DFT results

tetragonal K2SbNbO6 [P4/mmm] by PBEsol => volume 12.6 Å³ per atom
monoclinic MgMo4Al [C2/m], (001) in-plane biaxial strain of +1.2% by PBE+SOC => D(E) averaged from about 0.2 eV below to about 0.2 eV above E_F 0.778 states/eV per atom